| crystal | theory | remark | forward activation barrier from the adsorbed reactant [eV] |
|---|---|---|---|
| dissociation step *CC(O)O → *CO₂ + *C on the (0001) facet of Ru | rev-vdW-DF2 | this method missed its lab check | 0.46 |